First-principles data

YScInN3 [Imm2] | r2SCAN+rVV10 | CBM effective mass 0.42 m_e
InAlAsSb [Pmm2] | PET-OMat-S (machine-learned potential) | bulk elastic modulus 49 GPa